DFT results

[rev-vdW-DF2//r2SCAN+rVV10] amorphous SiO2 with 1.4 free OH per nm², etch step (*O)SiF3 + HF(g) + H2O(g) → *OH + H2O(g) + SiF4(g) (HF breaking the last Si-O back bond, with H2O as the proton's relay; once the site has reacted with 2 HF), at the Si that starts bonded to F at 1.56, F at 1.57, F at 1.58 and O at 1.59 Å, whose 1.59 Å bond breaks, 1.45 nm² cell (remark: not checked against measurements; a lower adsorbed state, with the proton already passed, may exist; one patch of a glass that a learned potential made; one site of one small amorphous model; the surface is metastable, as it has a lower form): energy change on co-adsorbing the two unreacted molecules (negative means bound) = -1.54 eV